| Compound | Symmetry | System | Functional | Remark | Result | measured |
|---|---|---|---|---|---|---|
| CaLa2YIn8 | R3m | - | r²SCAN | - | density of states within about 0.4 eV of the Fermi level 0.550 states/eV per atom; energy of mixing from CaY3In8 and CaLa3In8 in the R3m structure 8.385 meV/atom | - |
| NiPd5Si3 | Amm2 | - | GGA-PBEsol | - | volume 13.5 Å³ per atom | - |
| UNi3Pt2 | Imm2 | - | r²SCAN | - | bulk modulus 217 GPa | - |
| In2Ga2AlN5 | Cm | arsenic on the nitrogen site (next to 2 Ga and 2 In), 1 out of 25 | rev-vdW-DF2 | doubtful: it includes the strain energy of another functional's geometry | substitution energy 2.57 eV | - |
| Ca2MgAg3 | P-3m1 | (10-10) face, 4.3 Å slab | GGA-PBEsol | doubtful | work function 3.09 eV | - |
| VCoSi | R-3m | neutral V interstitial, 24-atom cell, from the pure elements | HSE | doubtful: it includes the strain energy of another functional's geometry | defect formation energy -0.93 eV | - |
| Hf3Si | I-4 | - | GGA-PBEsol | - | volume 19.3 Å³ per atom | - |
| Ta2FeB2 | P4/mbm | neutral boron vacancy, 30 atoms/cell | mTASK | - | density of states within about 0.4 eV of the Fermi level 0.330 states/eV per atom; spin polarisation near the Fermi level 1.57 %; net spin moment of the cell 12.32 μB; largest spin moment on one atom 2.607 μB | - |
| MnFe6Pt2Ni | P4mm | - | PET-OMat-S (machine-learned potential) | - | shear modulus (Hill average) 62.79 GPa; Young's modulus (Hill average) 167.0 GPa; elastic constant C11 305.1 GPa; elastic constant C12 55.76 GPa; elastic constant C13 149.4 GPa; elastic constant C33 169.8 GPa | - |
| V5GaGe2 | C2/c | neutral germanium antisite on the vanadium site (6-fold site), 32 atoms/cell | HSE | - | density of states within about 0.4 eV of the Fermi level 0.535 states/eV per atom | - |
| Sr2OsH6 | Fm-3m | (110) surface, 10.7 Å film | PET-OMAD-S (machine-learned potential) | - | surface energy 0.65 J/m² | - |
| BeAg2SnS4 | I-4 | Ge substituting for Sn, 1 in 4 | MACE-MPA-0 (machine-learned potential) | - | substitution energy 0.15 eV | - |
| BaAl2S4 | P4/nbm | neutral S vacancy, 28-atom cell | PBE0-1/3 | - | calculated widest gap near the Fermi level 4.420 eV; calculated gap between filled and empty levels 4.420 eV | undoped BaAl2S4 (cubic, Pa-3): band gap = 4.1 eV |
| Hf2CoCu3Al2 | P3m1 | neutral aluminum antisite on the copper site (next to 3 Al, 1 Co, 3 Cu and 4 Hf), 32 atoms/cell | r2SCAN+SOC | - | density of states within about 0.4 eV of the Fermi level 0.397 states/eV per atom | - |
| Sn5Ge8Si | Cm | neutral germanium vacancy (site 1 of 8), 42 atoms/cell | HSE | - | density of states within about 0.4 eV of the Fermi level 0.143 states/eV per atom | - |
| CuSbTe | Pnma | (001) surface, 9.0 Å film | HSEsol | doubtful: it includes the strain energy of another functional's geometry | surface energy 0.93 J/m² | - |